Relaxed structures from a DFT study of the aqueous cleavage of the Hf-N bond of Hf(OH)3-NHHf(OH)3 (a cluster model of the oxidised surface of a nitride of Hf) by HF2⁻; 3 further explicit waters

They can include metastable forms and fragments. Learned potentials proposed many of the starting structures.

An intermediate (2 F, 14 H, 2 Hf, 1 N and 9 O atoms, charge -1, singlet), relaxed in B3LYP-D4 in a continuum of water:
28
pbc="F F F"
O 2.304 1.754 -0.52
Hf 0.598 0.998 -1.585
O 1.752 0.258 -3.071
O -1.142 0.006 -2.164
N 0.824 -0.748 -0.123
Hf -0.541 -1.712 1.452
O 0.176 2.795 -2.438
O 0.894 -2.294 2.759
O -0.6 1.892 0.171
F -0.306 -3.448 0.42
F 3.361 0.746 1.326
O -2.13 -1.181 -0.125
O -2.176 -2.327 2.508
O -0.648 0.268 2.135
H 2.519 2.695 -0.586
H 1.424 -0.319 -3.773
H -1.782 0.446 -2.741
H 1.093 -1.529 -0.733
H 2.887 1.237 0.474
H 1.203 -1.726 3.478
H -1.503 2.169 -0.044
H -2.762 -1.871 -0.374
H -1.807 -0.732 -0.984
H -0.291 3.535 -2.027
H -3.098 -2.134 2.291
H -0.667 1.288 0.997
H 1.674 -0.555 0.421
H -1.254 0.491 2.855

The products' complex (2 F, 14 H, 2 Hf, 1 N and 9 O atoms, charge -1, singlet), relaxed in B3LYP-D4 in a continuum of water:
28
pbc="F F F"
O 0.32 -1.889 -2.995
Hf 0.904 -0.347 -1.79
O -0.07 -1.614 -0.152
O -0.735 0.812 -1.896
N 2.765 -1.821 -1.304
Hf -1.852 1.311 2.118
O -0.828 -0.521 2.023
O -3.66 0.694 2.825
O -2.519 1.051 0.176
F -2.228 3.309 2.136
F -1.11 1.499 4.01
O 0.1 2.106 1.254
O 1.695 0.665 -0.136
O 2.047 0.614 -3.171
H 0.546 -2.827 -2.953
H -0.764 -2.23 -0.43
H -0.38 -1.18 0.729
H 3.596 -1.328 -0.968
H -0.234 -0.777 2.742
H 2.405 0.34 0.433
H -3.355 0.622 -0.051
H -1.402 0.905 -1.172
H -3.864 0.626 3.768
H 0.138 3.009 0.907
H 0.747 1.533 0.697
H 2.53 -2.514 -0.589
H 3.056 -2.348 -2.132
H 2.153 0.301 -4.079
